Computed values

revPBE predicts that an ordered Sc0.5In0.5N(110) slab [#123] (9.1 Å thin film) has a calculated smallest valence-to-conduction band gap at the same k-point of 0.660 eV.